Computed values

Task: estimate the LAK ΔSCF on r2SCAN geometries result for an O atom (bonded to 1 Ti at 1.94 Å and 2 Hf at 2.02 to 2.29 Å; 5.2 Å from the defect's centre; 2.0 Å into the monoclinic HfO2(010) from the electrode's outer plane) at an O vacancy (4.3 Å into the monoclinic HfO2(010) from the electrode's outer plane) in a stack of monoclinic HfO2(010) between TiN(001) electrodes with 3.7 more O per nm² (remark: atoms' shifts narrowly missed their lab check; one small model of the interface; includes a wider rearrangement of the stack).
Answer: O 1s CLS vs. the same atom with the defect absent 0.40 eV

Task: estimate the PBEsol result for Cu self-diffusion along the Σ13 (510)[001] symmetric tilt grain boundary in fcc Cu (remark: the same calculation in r2SCAN missed its lab check).
Answer: Em of the Cu vacancy along [001] 0.34 eV, Em of the Cu vacancy along [1-50] 1.26 eV and Cu SIA migration energy along [001] 0.20 eV

Q: What does ωB97M-V//ωB97X-D3(BJ) give for the gas-phase fragmentation of the rearranged GeOBr⁺ cation to GeO⁺ and atomic bromine (remark: not checked against measurements)?
A: The 0 K dissociation energy is 2.76 eV.

Q: What does HISS give for a near-interface N dangling bond with mixed back bonds (two Ga, one Al) for Si3N4 on polar-oriented Al0.25Ga0.75N (0.8 Å into the Al0.25Ga0.75N from interface 2, the N face, (000-1), of Al0.25Ga0.75N against Si3N4, total charge 0, reaction: N• + H2 → N-H + H) (remark: one path at one site in one model; the released atom ends up bonded, not free; more than one step, with one saddle converged; not checked against measurements)?
A: The TS energy referenced to the separated reactants, neutral dangling bond and gas-phase H2 is 0.55 eV.

Task: estimate the PBEsol ΔSCF on HSE06 geometries result for an O atom (bonded to 3 Al at 1.78 to 2.01 Å and 1 Hf at 2.66 Å; 2.4 Å from the defect's centre; 1.5 Å into the amorphous Al2O3 from the interface) at an O vacancy (charge 0; 0.3 Å into the amorphous Al2O3 from the interface) in a stack of non-crystalline HfO2 layer over a non-crystalline Al2O3 underlayer (remark: atoms' shifts narrowly missed their lab check; one small model of the interface).
Answer: O 1s CLS vs. the same atom with the defect absent 0.09 eV, O 1s chemical shift due to initial-state effects, relative to the same atom in the defect-free system 0.44 eV and O 1s chemical shift due to final-state effects, relative to the same atom in the defect-free system -0.35 eV

Task: estimate the PBEsol result for Si diffusing interstitially in cubic GaP (path: the lowest for long-range travel, charge 0) (remark: a rival form or path lies close; not checked against measurements).
Answer: migration volume ΔVm = ∂Em/∂P -4.6 Å3, minimum ∂Em/∂ε_biax over orientations, (001) plane, tensile strain positive 6 meV/%, rate of change of the diffusion barrier with equibiaxial tensile strain in the (001) plane, highest value over orientations 70 meV/%, (∂Em/∂ε)_min over orientations, uniaxial stress along [110], tension positive -7 meV/% and (∂Em/∂ε)_max over orientations, uniaxial stress along [110], tension positive 49 meV/%

Task: estimate the ωB97M-V//r2SCAN+rVV10 result for AlMe3 adsorbed on bare bixbyite In2O3(111) (coverage 0.56 per nm², intact) (remark: not checked against measurements; counts from the monomer, though the vapour can be largely dimers; at best metastable, as a reacted form is lower in r2SCAN+rVV10).
Answer: E_slab+ads − E_slab − E_ads,free -2.50 eV

Q: What does HSE06 give for the point defect Fe_i in beta-Si3N4 (-2 charge state, spin-1, near-Cs symmetry)?
A: The total net spin on iron atoms is 2.43 electrons, the total net spin on nitrogen atoms is -0.09 electrons and the total net spin on silicon atoms is -0.34 electrons.